First-principles data

ScAm₂NbO₆ (P2₁/c, No. 14); r²SCAN; electron mass (at 24° from the normal to the bc plane): 1.7 m_e; electron mass (across that direction): 1.0 m_e
BaIn₂TiF₈ (P2/m, No. 10); r²SCAN+U; electron mass (at 2° from a): 2.6 m_e; electron mass (at 2° from the normal to the ab plane): 4.2 m_e; electron mass (along b): 5.9 m_e
LiHgZn₂F₈ (Cmmm, No. 65); r²SCAN; electron mass (along a): 10 m_e; electron mass (along c): 17 m_e
Zr2ON2 (P1); r²SCAN; electron mass (at 8° from [011]): 0.63 m_e; electron mass (at 7° from [101]): 0.73 m_e; electron mass (at 10° from [110]): 0.76 m_e
AgAuO2 (P21/c); r²SCAN; electron mass (at 9° from [10−1]): 0.36 m_e; electron mass (at 7° from [101]): 0.98 m_e; electron mass (along b): 2.7 m_e
CrTiF6 (C2/m); r²SCAN+U; electron mass (along b): 0.90 m_e; electron mass (along c): 1.0 m_e
Ba₄Ru₃O₁₀ (Cmce, No. 64); r²SCAN; electron mass (along a): 9.5 m_e; electron mass (along b): 11 m_e; electron mass (along c): 12 m_e
Yb₃AuO₆ (P1̄, No. 2); r²SCAN; electron mass (at 3° from a): 18 m_e
Tl₃Tm₂ScTe₆ (C2/m, No. 12); r²SCAN+rVV10; electron mass (along a): 0.45 m_e; electron mass (along b): 0.52 m_e; electron mass (normal to the ab plane): 10 m_e
Tl2ReCl2F4 (C2/m); r²SCAN+rVV10; electron mass (at 16° from a): 4.4 m_e; electron mass (at 16° from the normal to the ab plane): 13 m_e; electron mass (along b): 17 m_e
C₁₂H₁₄ClN₅O₂S (P1̄, No. 2); r²SCAN+rVV10; electron mass (at 27° from [110]): 1.9 m_e; electron mass (at 8° from [10−1]): 3.6 m_e; electron mass (at 22° from [1−11]): 8.9 m_e
Li4YOsO6 (C2); r²SCAN; electron mass (at 2° from a): 3.4 m_e; electron mass (along b): 27 m_e; electron mass (at 2° from the normal to the ab plane): 37 m_e
CsCoAsCl₆ (C2, No. 5); r²SCAN+U+rVV10; electron mass (along b): 25 m_e
antipolar orthorhombic ZrO₂; r²SCAN; electron mass (along a): 1.0 m_e; electron mass (along b): 1.2 m_e; electron mass (along c): 4.9 m_e
Gd₂GeAt₂ (R3̄m, No. 166); r²SCAN+rVV10; electron mass (in the ab plane): 0.32 m_e; electron mass (along c): 12 m_e
C₃H₃AgN₂ (Pbca, No. 61); r²SCAN+rVV10; electron mass (along a): 0.78 m_e; electron mass (along b): 1.0 m_e; electron mass (along c): 19 m_e